r²SCAN gives an O atom (bonded to 4 Zn; 2.93 Å from the defect) at an O vacancy (charge +2; the missing O was bonded to 4 Zn; nearest metals Zn at 2.1 Å, Zn at 2.6 Å, Zn at 2.7 Å, Zn at 2.8 Å and Zn at 3.4 Å) in amorphous oxide of Ga and Zn in the atomic ratio 1:5 (remark: such values missed their lab check; a learned potential made the glass) an electric quadrupole coupling constant C_Q of the O-17 nucleus of -2.39 MHz and an asymmetry parameter of the nuclear quadrupole interaction of 0.89.

LAK on r2SCAN geometries predicts that an O atom (bonded to 4 In; 3.34 Å from the defect) at an O vacancy (charge 0; the missing O was bonded to 4 In; nearest metals In at 1.8 Å, In at 2.1 Å, In at 2.3 Å, In at 2.7 Å and Ga at 3.7 Å) in amorphous oxide of In and Ga in the atomic ratio 2:1 (remark: such values missed their lab check; a learned potential made the glass) has an electric quadrupole coupling constant C_Q of the O-17 nucleus of 2.09 MHz.

HSE06 on r2SCAN geometries gives an O atom (bonded to 2 Ga and 1 Zn; 2.93 Å from the defect) at an O vacancy (charge 0; the missing O was bonded to 2 Ga and 1 Zn; nearest metals Ga at 1.5 Å, Ga at 1.7 Å, Zn at 2.5 Å, Ga at 3.5 Å and Ga at 3.8 Å) in amorphous oxide of Ga and Zn in the atomic ratio 1:1 (remark: such values missed their lab check; a learned potential made the glass) an electric quadrupole coupling constant C_Q of the O-17 nucleus of 5.06 MHz.

LAK on r2SCAN geometries predicts that an O atom (bonded to 3 Ga; 2.99 Å from the defect) at an O vacancy holding two H (charge +2; as one H on metal and a hydroxyl; the missing O was bonded to 3 Ga; nearest metals Ga at 1.8 Å, Ga at 1.8 Å, Ga at 2.5 Å, Ga at 3.3 Å and Ga at 3.4 Å) in amorphous oxide of Ga and Zn in the atomic ratio 5:1 (remark: such values missed their lab check; a learned potential made the glass) has an electric quadrupole coupling constant C_Q of the O-17 nucleus of 5.84 MHz.

HSE06 on r2SCAN geometries predicts that an O atom (bonded to 2 In and 1 Ga; 2.14 Å from the defect) at two interstitial H from a split H2 (charge 0; as one H on metal and a hydroxyl; the metals nearest to either H are In at 1.8 Å, Ga at 2.3 Å, In at 2.7 Å, In at 2.7 Å and In at 2.8 Å) in amorphous oxide of In and Ga in the atomic ratio 1:1 (remark: such values missed their lab check; a learned potential made the glass) has an electric quadrupole coupling constant C_Q of the O-17 nucleus of 4.28 MHz.

LAK on r2SCAN geometries predicts that an O atom (bonded to 2 In and 1 Ga; 2.98 Å from the defect) at an O vacancy with one H 2.6 Å away (charge -1; as H on metal; the missing O was bonded to 1 In, 1 Ga and 1 Zn; the metals nearest to the vacant site are In at 1.5 Å, Ga at 1.6 Å, Ga at 2.6 Å, Ga at 3.5 Å and Ga at 3.6 Å) in a-InGaZnO<sub>4</sub> (remark: such values missed their lab check; a learned potential made the glass; the structure isn't a minimum in HSE06; metals trap two of the electrons, and in HSE06 such forms are almost never as stable as charge +1) has an electric quadrupole coupling constant C_Q of the O-17 nucleus of 5.29 MHz.

HSE06 on r2SCAN geometries predicts that an O atom (bonded to 3 In; to 3 In and 1 Zn without the defect; 3.74 Å from the defect) at interstitial H (charge -1; as H on metal; nearest metals Zn at 1.6 Å, Zn at 1.7 Å, In at 2.9 Å, In at 3.3 Å and Zn at 3.6 Å) in amorphous oxide of In and Zn in the atomic ratio 2:1 (remark: such values missed their lab check; a learned potential made the glass; usually not the lowest form at this charge; includes a lasting rearrangement of the glass) has an electric quadrupole coupling constant C_Q of the O-17 nucleus of 5.51 MHz.

LAK on r2SCAN geometries gives an O atom (bonded to 1 In and 3 Zn; 3.89 Å from the defect) at interstitial H (charge +1; as a hydroxyl; nearest metals Zn at 2.5 Å, Zn at 2.5 Å, Zn at 2.5 Å, Zn at 2.6 Å and Zn at 2.8 Å) in amorphous indium gallium zinc oxide with an atomic ratio of In:Ga:Zn = 5:1:6 (remark: such values missed their lab check; a learned potential made the glass; includes a lasting rearrangement of the glass) an electric quadrupole coupling constant C_Q of the O-17 nucleus of -2.50 MHz.

HSE06 on r2SCAN geometries gives an O atom (bonded to 1 In, 1 Ga and 1 Zn; 2.93 Å from the defect) at interstitial H (charge +1; as a hydroxyl; nearest metals Zn at 2.4 Å, In at 2.6 Å, Zn at 2.8 Å, Ga at 3.2 Å and Ga at 3.4 Å) in amorphous indium gallium zinc oxide with an atomic ratio of In:Ga:Zn = 3:2:1 (remark: such values missed their lab check; a learned potential made the glass) an electric quadrupole coupling constant C_Q of the O-17 nucleus of 5.35 MHz.

HSE06 on r2SCAN geometries predicts that an O atom (bonded to 1 In, 2 Ga and 1 Zn; 2.63 Å from the defect) at interstitial H (charge -1; as H on metal; nearest metals In at 1.7 Å, Ga at 2.6 Å, In at 2.7 Å, Ga at 2.8 Å and Zn at 2.8 Å) in amorphous indium gallium zinc oxide with an atomic ratio of In:Ga:Zn = 1:4:1 (remark: such values missed their lab check; a learned potential made the glass; usually not the lowest form at this charge; the sign means little, as η is near 1) has an electric quadrupole coupling constant C_Q of the O-17 nucleus of 3.14 MHz.

HSE06 on r2SCAN geometries gives an O atom (bonded to 1 In and 2 Ga; 3.45 Å from the defect) at interstitial H (charge -1; as a hydroxyl; nearest metals Ga at 2.4 Å, Ga at 2.5 Å, Ga at 2.6 Å, Ga at 2.6 Å and In at 2.8 Å) in amorphous oxide of In and Ga in the atomic ratio 1:2 (remark: such values missed their lab check; a learned potential made the glass; metals trap two of the electrons, and in HSE06 such forms are almost never as stable as charge +1; includes a lasting rearrangement of the glass) an electric quadrupole coupling constant C_Q of the O-17 nucleus of 4.80 MHz.

HSE06 on r2SCAN geometries predicts that an O atom (bonded to 1 Ga and 2 Zn; 2.68 Å from the defect) at interstitial H (charge -1; as a hydroxyl; nearest metals Zn at 2.2 Å, Zn at 2.5 Å, Ga at 2.5 Å, Ga at 2.7 Å and Ga at 2.7 Å) in amorphous oxide of Ga and Zn in the atomic ratio 2:1 (remark: such values missed their lab check; a learned potential made the glass; the structure isn't a minimum in HSE06; metals trap two of the electrons; includes a lasting rearrangement of the glass) has an electric quadrupole coupling constant C_Q of the O-17 nucleus of 4.69 MHz.

LAK on r2SCAN geometries predicts that an O atom (bonded to 4 Zn; 3.05 Å from the defect) at an O vacancy (charge +2; the missing O was bonded to 2 In and 2 Zn; nearest metals Zn at 2.2 Å, In at 2.5 Å, Zn at 2.6 Å, In at 2.6 Å and Zn at 3.3 Å) in amorphous oxide of In and Zn in the atomic ratio 1:2 (remark: such values missed their lab check; a learned potential made the glass) has an electric quadrupole coupling constant C_Q of the O-17 nucleus of -3.07 MHz.

r²SCAN gives an O atom (bonded to 1 In, 1 Ga and 2 Zn; 3.07 Å from the defect) at interstitial H (charge -1; as a hydroxyl; nearest metals Zn at 2.5 Å, In at 2.7 Å, In at 2.8 Å, In at 3.0 Å and Zn at 3.1 Å) in amorphous In-Ga-Zn oxide (In:Ga:Zn = 2:1:2) (remark: such values missed their lab check; a learned potential made the glass; metals trap two of the electrons, and in HSE06 such forms are almost never as stable as charge +1; includes a lasting rearrangement of the glass) an electric quadrupole coupling constant C_Q of the O-17 nucleus of 2.60 MHz and an asymmetry parameter of the nuclear quadrupole interaction of 0.82.

HSE06 on r2SCAN geometries gives an O atom (bonded to 1 Ga and 2 Zn; 2.85 Å from the defect) at interstitial H (charge -1; as a hydroxyl; nearest metals Ga at 2.3 Å, Zn at 2.4 Å, Ga at 2.6 Å, Ga at 2.7 Å and Zn at 2.8 Å) in amorphous oxide of Ga and Zn in the atomic ratio 1:2 (remark: such values missed their lab check; a learned potential made the glass; it may ionize in a larger cell; metals trap two of the electrons, and in HSE06 such forms are almost never as stable as charge +1) an electric quadrupole coupling constant C_Q of the O-17 nucleus of 4.71 MHz.

LAK on r2SCAN geometries gives an O atom (bonded to 1 In, 1 Ga and 1 Zn; 3.67 Å from the defect) at an O vacancy (charge +2; the missing O was bonded to 3 In and 1 Zn; nearest metals Zn at 2.4 Å, In at 2.4 Å, In at 2.5 Å, In at 2.7 Å and In at 2.9 Å) in amorphous In-Ga-Zn oxide (In:Ga:Zn = 1:3:6) (remark: such values missed their lab check; a learned potential made the glass; includes a lasting rearrangement of the glass) an electric quadrupole coupling constant C_Q of the O-17 nucleus of 4.60 MHz.

HSE06 on r2SCAN geometries predicts that an O atom (bonded to 3 In; 2.82 Å from the defect) at interstitial H (charge -1; as H on metal; nearest metals In at 1.8 Å, In at 1.9 Å, Zn at 2.2 Å, Zn at 3.5 Å and In at 3.5 Å) in amorphous oxide of In and Zn in the atomic ratio 5:1 (remark: such values missed their lab check; a learned potential made the glass; usually not the lowest form at this charge) has an electric quadrupole coupling constant C_Q of the O-17 nucleus of 3.63 MHz.

HSE06 on r2SCAN geometries predicts that an O atom (bonded to 3 In at 2.05 to 2.12 Å) in amorphous indium gallium zinc oxide with an atomic ratio of In:Ga:Zn = 10:1:1 (defect-free quenched configuration #7) (remark: such values missed their lab check; a learned potential made the glass) has an electric quadrupole coupling constant C_Q of the O-17 nucleus of -5.31 MHz.

LAK on r2SCAN geometries gives an O atom (bonded to 1 In and 2 Ga; 3.00 Å from the defect) at interstitial H (charge -1; as a hydroxyl; nearest metals Ga at 2.4 Å, In at 2.6 Å, Ga at 2.7 Å, Ga at 2.9 Å and Ga at 2.9 Å) in amorphous oxide of In and Ga in the atomic ratio 1:5 (remark: such values missed their lab check; a learned potential made the glass; metals trap two of the electrons, and in HSE06 such forms are almost never as stable as charge +1) an electric quadrupole coupling constant C_Q of the O-17 nucleus of 4.25 MHz.

r²SCAN predicts that an O atom (bonded to 3 In and 1 Zn at 1.94 to 2.26 Å) in amorphous indium gallium zinc oxide with an atomic ratio of In:Ga:Zn = 2:3:1 (defect-free quenched configuration #3) (remark: such values missed their lab check; a learned potential made the glass) has an electric quadrupole coupling constant C_Q of the O-17 nucleus of -0.91 MHz and an asymmetry parameter of the nuclear quadrupole interaction of 0.56.

LAK on r2SCAN geometries gives an O atom (bonded to 1 In, 1 Ga and 2 Zn; 2.88 Å from the defect) at interstitial H (charge -1; as a hydroxyl; nearest metals Zn at 2.3 Å, Zn at 2.4 Å, Zn at 2.5 Å, Zn at 2.6 Å and In at 2.8 Å) in amorphous indium gallium zinc oxide with an atomic ratio of In:Ga:Zn = 2:1:3 (remark: such values missed their lab check; a learned potential made the glass; metals trap two of the electrons, and in HSE06 such forms are almost never as stable as charge +1; includes a lasting rearrangement of the glass) an electric quadrupole coupling constant C_Q of the O-17 nucleus of 3.05 MHz.

r²SCAN predicts that an O atom (bonded to 1 In and 2 Zn; 2.74 Å from the defect) at interstitial H (charge +1; as a hydroxyl; nearest metals In at 2.4 Å, Zn at 2.4 Å, In at 2.7 Å, Zn at 2.7 Å and In at 2.7 Å) in amorphous oxide of In and Zn in the atomic ratio 1:1 (remark: such values missed their lab check; a learned potential made the glass) has an electric quadrupole coupling constant C_Q of the O-17 nucleus of 2.19 MHz and an asymmetry parameter of the nuclear quadrupole interaction of 0.18.

HSE06 on r2SCAN geometries gives an O atom (bonded to 2 In and 1 Ga at 1.87 to 2.11 Å) in amorphous oxide of In and Ga in the atomic ratio 3:1 (defect-free quenched configuration #6) (remark: such values missed their lab check; a learned potential made the glass) an electric quadrupole coupling constant C_Q of the O-17 nucleus of 3.70 MHz.

r²SCAN predicts that an O atom (bonded to 3 In and 1 Ga; 2.59 Å from the defect) at an O vacancy with one H 2.8 Å away (charge -1; as H on metal; the missing O was bonded to 3 In and 1 Ga; the metals nearest to the vacant site are Ga at 1.4 Å, In at 2.0 Å, In at 2.5 Å, In at 3.6 Å and Ga at 3.9 Å) in amorphous In-Ga-Zn oxide (In:Ga:Zn = 3:1:1) (remark: such values missed their lab check; a learned potential made the glass; metals trap two of the electrons, and in HSE06 such forms are almost never as stable as charge +1) has an electric quadrupole coupling constant C_Q of the O-17 nucleus of 2.80 MHz and an asymmetry parameter of the nuclear quadrupole interaction of 0.37.

LAK on r2SCAN geometries predicts that an O atom (bonded to 2 In and 1 Ga; to 3 In and 1 Ga without the defect; 3.85 Å from the defect) at interstitial H (charge +1; as a hydroxyl; nearest metals In at 2.5 Å, Ga at 2.5 Å, Zn at 2.9 Å, In at 2.9 Å and In at 3.1 Å) in amorphous indium gallium zinc oxide with an atomic ratio of In:Ga:Zn = 5:1:3 (remark: such values missed their lab check; a learned potential made the glass; includes a lasting rearrangement of the glass) has an electric quadrupole coupling constant C_Q of the O-17 nucleus of 3.36 MHz.

r²SCAN predicts that an O atom (bonded to 1 In, 1 Ga and 2 Zn at 1.91 to 2.39 Å) in amorphous In-Ga-Zn oxide (In:Ga:Zn = 1:2:1) (defect-free, quenched sample 5) (remark: such values missed their lab check; a learned potential made the glass) has an electric quadrupole coupling constant C_Q of the O-17 nucleus of 4.62 MHz and an asymmetry parameter of the nuclear quadrupole interaction of 0.60.

LAK on r2SCAN geometries gives an O atom (bonded to 2 In and 2 Zn; 3.65 Å from the defect) at interstitial H (charge +1; as a hydroxyl; nearest metals In at 2.4 Å, In at 2.4 Å, Ga at 2.4 Å, Zn at 2.6 Å and Zn at 3.2 Å) in amorphous indium gallium zinc oxide with an atomic ratio of In:Ga:Zn = 3:1:2 (remark: such values missed their lab check; a learned potential made the glass; the sign means little, as η is near 1) an electric quadrupole coupling constant C_Q of the O-17 nucleus of -0.81 MHz.

HSE06 on r2SCAN geometries gives an O atom (bonded to 1 In and 3 Zn; 3.19 Å from the defect) at an O vacancy (charge +2; the missing O was bonded to 1 In and 3 Zn; nearest metals Zn at 2.2 Å, Zn at 2.2 Å, In at 2.6 Å, Zn at 2.6 Å and Zn at 3.5 Å) in amorphous oxide of In and Zn in the atomic ratio 1:3 (remark: such values missed their lab check; a learned potential made the glass) an electric quadrupole coupling constant C_Q of the O-17 nucleus of -3.65 MHz.

LAK on r2SCAN geometries gives an O atom (neighbours Zn at 1.90 Å (which has 4 O), Zn at 1.92 Å (4 O), Zn at 1.93 Å (4 O), In at 2.58 Å (6 O); 2.68 Å from the defect) at interstitial H (charge -1; as H on metal; nearest metals Zn at 1.7 Å, In at 2.0 Å, Zn at 2.8 Å, In at 3.3 Å and Zn at 3.4 Å) in amorphous indium gallium zinc oxide with an atomic ratio of In:Ga:Zn = 1:1:4 (remark: such values missed their lab check; a learned potential made the glass; usually not the lowest form at this charge; the sign means little, as η is near 1) an electric quadrupole coupling constant C_Q of the O-17 nucleus of 2.45 MHz and an asymmetry parameter of the nuclear quadrupole interaction of 0.94.